{"compound": "Zr2Co2Sn", "space_group": "Cmmm", "system": "(100) surface, 5.8 Å film", "method": "LDA", "surface energy [J/m²]": 2.27}
{"compound": "tetragonal Nb4N3", "system": "N-site B (site 2 of 2), 1 in 15", "method": "r2SCAN", "lattice constant a [Å]": 4.406, "lattice constant c [Å]": 8.659, "mean distance from the doped site to its 6 nearest neighbours [Å]": 2.188, "change in volume per atom [%]": 0.990}
{"compound": "CsRbKCdF5", "space_group": "Imm2", "method": "PBEsol", "transverse speed of sound in a polycrystal [km/s]": 1.824, "elastic Debye temperature [K]": 224.0}
{"compound": "RbCo2Se2", "space_group": "I4/mmm, No. 139", "system": "(101)-oriented surface, 11.0 Å film", "method": "HISS", "largest spin moment on one atom [μB]": 2.381}